DFT results

At the HSE06 + SOC level, hole carriers in ZnGa₂TeSe₃ in No. 1 shows a highest power factor normalised by the relaxation time at 300 K of 7.4 ×10¹⁰ W/(m K² s), a highest power factor normalised by the relaxation time at 600 K of 24 ×10¹⁰ W/(m K² s) and a highest power factor normalised by the relaxation time at 900 K of 41 ×10¹⁰ W/(m K² s).
At the r²SCAN+U and HSE06 level, Na₃TiCl₆ in No. 14 shows a ν of the strongest IR band of 293 1/cm, an intensity of the strongest IR band of 396 km/mol, a sum of IR intensities of 1956 km/mol and a frequency of the highest polar LO mode of 354 1/cm.
According to r²SCAN+U, CaMg₁₄CrO₁₆ in No. 47 (remark: without LO-TO splitting) has an ω_max(Γ) of 673 1/cm.
At the r²SCAN+U level, Sr₂Cr₃O₈ in No. 2 (temperature: 600 K) shows a frequency at which the normalised accumulated lattice thermal conductivity reaches 50% of 60 1/cm and a frequency at which the normalised accumulated lattice thermal conductivity reaches 90% of 206 1/cm.
According to r²SCAN+rVV10, NH4NaPO3F·H2O in Pc has a mean on-site force constant Φ_ii of Na of 63 N/m, a mean on-site force constant Φ_ii of P of 1058 N/m, a mean on-site force constant Φ_ii of O of 399 N/m, a mean on-site force constant Φ_ii of N of 999 N/m, a mean on-site force constant Φ_ii of H of 258 N/m and a mean on-site force constant Φ_ii of F of 190 N/m.
According to r²SCAN + SOC, electrons in Y2TeS2 in Immm has a highest power factor normalised by the relaxation time at 300 K of 15 ×10¹⁰ W/(m K² s), a highest power factor normalised by the relaxation time at 600 K of 43 ×10¹⁰ W/(m K² s) and a highest power factor normalised by the relaxation time at 900 K of 70 ×10¹⁰ W/(m K² s).
At the r²SCAN+U+rVV10 level, Cs₃MnBr₅ in No. 140 (remark: without LO-TO splitting) shows an ω_max(Γ) of 238 1/cm.
According to HSE06, CuCNH₂S₂ in No. 19 has a high-frequency dielectric constant ε_∞ of 4.62, a refractive index n of 2.15, a birefringence of 0.402, a below-bandgap Fresnel reflectance of 0.133 and an electronic polarizability of 12.2 Å³ per formula unit.
According to r²SCAN+U, MnSnO₄ in No. 119 (temperature: 300 K) has a frequency at which the normalised accumulated lattice thermal conductivity reaches 50% of 90 1/cm and a frequency at which the normalised accumulated lattice thermal conductivity reaches 90% of 241 1/cm.
At the r2SCAN level, CaAl2O4 in P21/m shows a bandgap temperature coefficient dE_g/dT at 300 K of -0.56 meV/K, a band gap ZPR of -677 meV, an E_g(300 K) − E_g(static lattice) of -754 meV, a thermal shift of the energy gap on going from 0 to 300 K of -77 meV and an average ion-clamped dielectric constant of 3.10.
At the r2SCAN level, rock-salt NaCl in Fm-3m shows a low-frequency dielectric constant of 5.5. When NaCl (Fm-3m) is measured, the static permittivity is 5.77 (bulk).
At the r2SCAN level, Ho₂O₂(CN₂) in No. 164 (temperature: 600 K) shows a cubic force at classical thermal amplitudes (% of harmonic) of 22, a percent of heat-carrying phonon scattering due to four-phonon processes of 21 and a percent of lattice heat conduction due to interband phonon tunneling of 10.